When an adlayer of SiCl on the Si-terminated (011) surface of MnP-type RhSi (lattice parameters b < a < c) (slab cell with a surface area of 1.58 nm²) is calculated with RPBE//rev-vdW-DF2 (remark: not checked against measurements), the average formation energy per adsorbate at a coverage of 12.6 nm⁻², relative to gas-phase SiH4, HCl and H2 is -0.07 eV.
We ran optB88-vdW//rev-vdW-DF2 on an adlayer of Al(CH3) on Al/Co-terminated CoAl(110) (0.91 nm² cell) (remark: not checked against measurements; the program warned about an electronic state) and found that its ΔE_f per adsorbate at 5.5 nm^-2 vs. Al(s), CH4(g), H2(g), mean is -1.08 eV.